S vacancy near the interface of a-HfO₂ on ML WS₂, 1.5 Å inside the 1L-WS₂ from interface 1, site with 3 bonds to W by HISS (remark: one site in one model; shallow levels aren't counted) -> energetically favored charge state with E_F at the top of the valence band of monolayer WS₂ 0.00 e, energetically favored charge state for a Fermi energy at the bottom of the conduction band of single-layer WS₂ -1 e